First-principles data

antipolar orthorhombic (Pbca) HfO2, clamped to the polar phase's (001) plane at +1% biaxial strain, in its own lowest orientation
functional: DFT (LDA)
remark: not checked against measurements
energy relative to the polar orthorhombic Pca2_1 film: -22.1 meV per formula unit